Computed values

crystal, space group, case, theory, remark, surface energy σ [J m-2]
Bi2S2Se, Immm, "(010) surface, 13.8 Å film", HISS, doubtful: it includes the strain energy of another functional's geometry, 0.2